{"formula": "the gas-phase protolysis Ga(CH3)2F + HF → Ga(CH3)F2 + CH4", "xc": "ωB97X-D3(BJ)", "Ga–C bond distance (reacting bond, first reactant) [Å]": 1.95, "Mayer bond order of the first reactant's reacting gallium–carbon bond": 1.07, "atomic charge of Ga in the first reactant from Hirshfeld population analysis [e]": 0.59, "H–F bond length (reacting bond, second reactant) [Å]": 0.93, "Mayer bond order of the second reactant's reacting hydrogen–fluorine bond": 0.97}
{"formula": "homogeneous gas reaction in which Ga(C₂H₅)₃ and In(CH₃)₃ swap ligands to yield Ga(C₂H₅)₂(CH₃) and In(C₂H₅)(CH₃)₂", "xc": "ωB97X-D3(BJ)", "Ga–C bond distance (reacting bond, first reactant) [Å]": 1.98, "Mayer bond order of the first reactant's reacting gallium–carbon bond": 1.01, "atomic charge of Ga in the first reactant from Hirshfeld population analysis [e]": 0.50, "In–C bond length (reacting bond, second reactant) [Å]": 2.15, "Mayer bond order of the second reactant's reacting indium–carbon bond": 1.03, "q_Hirshfeld(In) in reactant 2 [e]": 0.60}